Calculations on one Pb atom on free-standing monolayer 1H-WS2 with a vacancy of one W and three of its S neighbours (cut from the upper face) (where it lands from below) with r²SCAN+rVV10 yield a Bader charge of Pb of 0.72 e, a Hirshfeld moment of Pb of 0.00 μB, a net spin moment of 0 μB, a shortest Pb-S distance of 2.84 Å and a shortest Pb-W distance of 3.20 Å.